Calculated properties

[r2SCAN+D3(BJ)] HfZr2S3Se3 (P3m1): volume = 24.0 Å^3/atom
[GGA-PBEsol] orthorhombic PtCuAl (Imm2): bulk modulus B = 188 GPa
[GGA-PBEsol] hexagonal AuZn5 (P-62m), at p = 7.5 GPa: volume = 13.5 Å^3/atom
[GGA-PBEsol] cubic Ba2GaNbO6 (Fm-3m), -3% (111) biaxial strain: volume = 12.4 Å^3/atom
[GGA-PBEsol] orthorhombic Co4CuAgAl2 (Cmmm), +1.5% (001) biaxial strain: net spin moment = 0.54 Bohr magnetons per atom
[r²SCAN] SrAuCuSi2 (I-4m2): volume = 18.6 Å^3/atom
[HSE06] monoclinic VW (P2_1/m): DOS near E_F (about ±0.2 eV) = 0.681 states/eV per atom, Fermi-surface average of v_F = 5.450 10⁵ m/s, relative total energy (Cmmm phase taken as zero) = 1.54 meV/atom
[MACE-MPA-0 (machine-learned potential)] monoclinic CaInO2I (C2/m): bulk modulus B = 52 GPa